When the C_i–C_i defect pair in AlRu in Pm-3m (CsCl prototype, 108 atoms in the defect-free supercell) is calculated with r²SCAN, the C–C distance in the lowest-energy configuration found is 5.24 Å.